C54 titanium disilicide (#70), uniaxial [001] strain of +2.4%, laterally clamped | PBEsol (remark: doubtful) | energy difference ΔE with respect to the unstrained lattice: 9.653 meV atom⁻¹
PbMg2SiSb4 (#82), biaxially strained by -0.8% in the (001) plane | optB88-vdW | energy difference ΔE with respect to the unstrained lattice: 0.616 meV atom⁻¹ | ⟨σ_∥⟩ (tension positive): -0.362 GPa
GaIn2Te2Se (#164), +3% biaxial strain parallel to (11-20), zero out-of-plane strain | HSEsol | energy difference ΔE with respect to the unstrained lattice: 16.92 meV atom⁻¹ | ⟨σ_∥⟩ (tension positive): 3.256 GPa
NiSi2 (Fm-3m), +2% uniaxial strain along [110] | MACE-MPA-0 (machine-learned potential) | energy difference ΔE with respect to the unstrained lattice: 2.275 meV atom⁻¹ | uniaxial normal stress (compression negative): 2.702 GPa
Al4ZnAs4S (#160), biaxially strained by +1.6% in the (0001) plane | PBEsol | energy difference ΔE with respect to the unstrained lattice: 5.319 meV atom⁻¹ | ⟨σ_∥⟩ (tension positive): 2.349 GPa
Al (Fm-3m), -2.4% uniaxial strain along [111] | PBEsol (remark: doubtful: the k-mesh, or the interpolation on it, may be too coarse) | energy difference ΔE with respect to the unstrained lattice: 3.938 meV atom⁻¹ | uniaxial normal stress (compression negative): -3.812 GPa
La2MgSiO6 (#87), +2.4% biaxial strain parallel to (001), zero out-of-plane strain | mBEEF | energy difference ΔE with respect to the unstrained lattice: 14.06 meV atom⁻¹ | ⟨σ_∥⟩ (tension positive): 8.431 GPa
2H-silicon carbide, biaxially strained by +2.4% in the (11-20) plane | WC | energy difference ΔE with respect to the unstrained lattice: 19.91 meV atom⁻¹ | ⟨σ_∥⟩ (tension positive): 12.14 GPa